Calculated properties

Within PBE, Li (elemental lithium) [Im$\bar{3}$m] (under 3 GPa pressure) is found to have a second-order elastic constant C$_{44}$ of 12.54 GPa and a Voigt-Reuss-Hill Poisson ratio ν$_{VRH}$ of 0.409. Experimentally, Li (bcc, Im-3m) at ambient pressure has a C44 of 8.8 GPa (298 K) and a Poisson's ratio of 0.36 (polycrystal, derived from measured elastic moduli). Within r2SCAN, InAl$_3$N$_2$As$_2$ [P$\bar{4}$m2] is found to have a formation energy per atom of -0.67 eV atom⁻¹. L12 PdCu$_3$ [Pm$\bar{3}$m] (biaxially strained by +1.6% in the (001) plane, cell otherwise fixed) was studied in WC (remark: doubtful), where its average Fermi velocity equals 6.825 10⁵ m/s. Within SevenNet-l3i5 (machine-learned potential), WTiN [R3m] is found to have a G$_{VRH}$ of 58.54 GPa, a modulus of elasticity (Hill average) of 162.2 GPa, a second-order elastic constant C$_{11}$ of 343.5 GPa, a second-order elastic constant C$_{12}$ of 194.8 GPa, a second-order elastic constant C$_{13}$ of 171.4 GPa and a second-order elastic constant C$_{33}$ of 365.2 GPa. Within PBEsol, GaAlN2 [R-3m] is found to have an a of 2.925 Å, a lattice constant c of 14.33 Å, a mass density of 5.849 g/cm3 and a mean distance to the closest neighbouring atom of 2.055 Å. Within PET-OMat-S (machine-learned potential), NiPtAl [I4mm] is found to have a lowest zone-centre optic mode frequency (negative when imaginary) of 126.1 cm^-1. Within PBEsol, α-quartz silicon(IV) oxide (under 8 GPa pressure) is found to have a volume strain ε$_V$ of -15.15 %. Bi2O2S [P-3m1] was studied in PET-OMAD-S (machine-learned potential) (remark: without LO-TO splitting), where its highest-frequency Γ mode without LO–TO splitting equals 382 cm^-1.